Simulation summary

r2SCAN+U+rVV10 predicts that Co2MnO6 [Cmce, #64] has a mean Bader charge (Co) of 1.68 e, a mean Bader charge (Mn) of 2.00 e and a mean Bader charge (O) of -0.89 e.
r²SCAN gives MgHf4Se8 [C2/m, #12] a mean Bader charge (Mg) of 1.68 e, a mean Bader charge (Hf) of 1.97 e and a mean Bader charge (Se) of -1.20 e.
r²SCAN gives Ba3YNb2O9 [P-3m1, #164] a mean Bader charge (Ba) of 1.58 e, a mean Bader charge (Y) of 2.17 e, a mean Bader charge (Nb) of 2.68 e and a mean Bader charge (O) of -1.36 e.
r2SCAN+rVV10 gives ThNAt [P4/nmm, #129] a mean Bader charge (Th) of 2.38 e, a mean Bader charge (N) of -1.73 e and a mean Bader charge (At) of -0.65 e.
r2SCAN+rVV10 predicts that Cs2NaGeCl5 [Cmc21] has a mean Bader charge (Cs) of 0.86 e, a mean Bader charge (Na) of 0.89 e, a mean Bader charge (Ge) of 1.16 e and a mean Bader charge (Cl) of -0.75 e.
r2SCAN+rVV10 gives Sr3Rh4Bi4 [I-43m, #217] a mean Bader charge (Sr) of 1.37 e, a mean Bader charge (Rh) of -0.66 e and a mean Bader charge (Bi) of -0.36 e.
r²SCAN predicts that Ca3Ag6Sn5 [Immm, #71] has a mean Bader charge (Ca) of 1.41 e, a mean Bader charge (Ag) of -0.43 e and a mean Bader charge (Sn) of -0.33 e.
r²SCAN predicts that Pt3CuZn6 [P21/m, #11] has a mean Bader charge (Pt) of -0.86 e, a mean Bader charge (Cu) of -0.03 e and a mean Bader charge (Zn) of 0.44 e.
r²SCAN gives YbNi5Si3 [Pnma] a mean Bader charge (Yb) of 1.48 e, a mean Bader charge (Ni) of -0.40 e and a mean Bader charge (Si) of 0.17 e.
r²SCAN gives Hf2TiInB [P4/mmm] a mean Bader charge (Hf) of 1.33 e, a mean Bader charge (Ti) of 1.23 e, a mean Bader charge (In) of -1.47 e and a mean Bader charge (B) of -2.44 e.
r²SCAN gives Sc4AuGa3 [P4/mmm] a mean Bader charge (Sc) of 1.46 e, a mean Bader charge (Au) of -1.73 e and a mean Bader charge (Ga) of -1.37 e.
r2SCAN+rVV10 gives RbS2 [I-42d, #122] a mean Bader charge (Rb) of 0.82 e and a mean Bader charge (S) of -0.41 e.